Simulation summary

Ba(BrO3)2·H2O [C2/c], electrons | HSE06 with spin–orbit coupling | maximum PF/τ at 300 K 13 ×10¹⁰ W/(m K² s) | maximum PF/τ at 600 K 25 ×10¹⁰ W/(m K² s) | maximum PF/τ at 900 K 32 ×10¹⁰ W/(m K² s)